At the DFT (r2SCAN) level, Ca2VO3(AsO4) [Cm] shows an ω_max of 991 cm⁻¹, a highest zone-center longitudinal optical phonon frequency of 991 cm⁻¹, an average phonon wavenumber of 386 cm⁻¹, a Debye temperature from the mean phonon frequency of 741 K, a widest gap in the phonon density of states of 298 cm⁻¹ and a zero-point energy (ZPE) of 71.8 meV per atom.

At the DFT (r2SCAN) level, Zn2OS [I-42d] shows an ω_max of 508 cm⁻¹, a highest zone-center longitudinal optical phonon frequency of 508 cm⁻¹, an average phonon wavenumber of 261 cm⁻¹, a Debye temperature from the mean phonon frequency of 500 K, a widest gap in the phonon density of states of 74 cm⁻¹ and a zero-point energy (ZPE) of 48.5 meV per atom.